formula; theory; density of states within about 0.2 eV of the Fermi level [states/eV per atom]; mean Fermi velocity [10⁵ m/s]
molybdenum (Mo); WC; 0.635; 7.809